crystal & symmetry & system & theory & calculated min. direct gap [eV] & observed \\
\hline
NiAs-type BaO & P63/mmc & +1% biaxial strain in the (10-10) plane & B3PW91 & 4.230 & unstrained BaO (NaCl type, Fm-3m): smallest direct gap 3.98 eV (single crystal, 2 K, direct gap at X point) \\
YAlPAs & R3m & - & sX-LDA & 1.814 & - \\
zinc blende ZnS & #216 & shear strain of +4.5% between the [110] and [001] directions & TPSSh & 2.922 & unstrained ZnS (sphalerite, F-43m): band gap 3.6 eV \\
cubic Ba₂AlNbO₆ & #225 & uniaxial strain ∥ [111]: -2.4% & DSH & 5.466 & - \\